First-principles data

Calculations on ordered In<sub>1.5</sub>Ga<sub>1.5</sub>BN<sub>4</sub> (Cm, #8) with PET-MAD-S 1.6 (machine-learned potential) yield a bulk modulus of 178 GPa.
With SevenNet-0 (machine-learned potential), we obtain for Fe<sub>3</sub>GeHf<sub>3</sub>Pb<sub>2</sub> (P-6, #174) a bulk modulus of 102 GPa.
With PBEsol, we obtain for ordered Al<sub>1.5</sub>Ga<sub>0.5</sub>NP (Pm, #6) a bulk modulus of 117 GPa.
Calculations on AlGa<sub>4</sub>O<sub>12</sub>Sc<sub>3</sub> (P1, #1) with MACE-MPA-0 (machine-learned potential) yield a bulk modulus of 140 GPa.
Calculations on Al<sub>4</sub>CuRu (I422, #97) with PET-OMat-S (machine-learned potential) (remark: doubtful: the cell is unstable against strain in DFT) yield a bulk modulus of 76 GPa.
With MACE-MPA-0 (machine-learned potential), we obtain for ILiOPb (C2/m, #12) a bulk modulus of 18 GPa.
With PBE+D3(BJ), we obtain for AsI<sub>6</sub>Sb (R3, #146) a bulk modulus of 13 GPa.
Calculations on Ag<sub>2</sub>AlCu<sub>2</sub> (R3m, #160) with PET-MAD-S 1.6 (machine-learned potential) yield a bulk modulus of 106 GPa.
With PET-MAD-S 1.6 (machine-learned potential), we obtain for ordered Ga<sub>0.25</sub>Al<sub>0.75</sub>Sb (Pm, #6) a bulk modulus of 51 GPa.
Calculations on ordered Cd<sub>0.5</sub>Hg<sub>0.25</sub>Zn<sub>0.25</sub>S (Amm2, #38) with SevenNet-l3i5 (machine-learned potential) yield a bulk modulus of 55 GPa.
With Stillinger-Weber (force field), we obtain for ordered Hg<sub>0.5</sub>Zn<sub>0.5</sub>Se<sub>0.5</sub>Te<sub>0.5</sub> (R3m, #160) a bulk modulus of 53 GPa.
Calculations on ordered Al<sub>0.75</sub>Ga<sub>0.25</sub>Sb<sub>0.25</sub>As<sub>0.75</sub> (R3m, #160) with GFN1-xTB (tight binding) yield a bulk modulus of 55 GPa.
Calculations on GaLiSe<sub>2</sub> (R3m, #160) with PBE yield a bulk modulus of 32 GPa.
Calculations on rhombohedral perovskite AlBiO<sub>3</sub> with PET-OMat-S (machine-learned potential) yield a bulk modulus of 126 GPa.
Calculations on monoclinic Ge3SSeTe (Cm, monoclinic) with PBE yield a bulk modulus of 32 GPa.
With r2SCAN+rVV10, we obtain for CNTi<sub>2</sub> (P4/mmm, #123) a bulk modulus of 286 GPa.